First-principles data

Within HSE06, C on O's site next to a vacancy of O in HfO2 (Pca21) (charge -1, spin 1/2, on the O site with 3 Hf at a mean 2.10 Å and the O site with 4 Hf at a mean 2.18 Å, about C1 symmetry, nucleus: Hf with 5 O at 2.09 to 2.22 Å and 1 C at 2.10 Å, 3.91 Å from the atom with the most spin) (remark: hardly checked against measurements for such a metal; this charge is never the stable one; the electron may be partly the host's own; the orbital term is left out, and may be large; the isotropic part lacks core polarization) is found to have an isotropic ¹⁷⁷Hf hyperfine coupling a of 22.3 MHz and an axial ¹⁷⁷Hf hyperfine coupling b (A∥ = a + 2b) of 5.52 MHz.